DFT results

formula	case	theory	remark	interatomic distance between the reacting molybdenum and nitrogen atoms at the transition state [Å]	interatomic distance between the reacting chlorine and silicon atoms at the transition state [Å]	interatomic distance between the reacting molybdenum and chlorine atoms at the transition state [Å]	interatomic distance between the reacting nitrogen and silicon atoms at the transition state [Å]
amorphous Si₃N₄ surface with 4.3 NH₂ nm⁻² and 4.3 NH nm⁻²	reaction [C6H4N3]* + MoCl5 → Cl* + [C6H4N3]MoCl4 at a full inhibitor layer of benzotriazole (bound by benzotriazole + NH2* → C6H4N3* + NH3; 3.4 per nm²), less one molecule per cell,, 1.16 nm² surface unit cell	r2SCAN+rVV10	one patch of a glass that a learned potential made; the slab has a lower form	3.07	2.31	2.46	2.49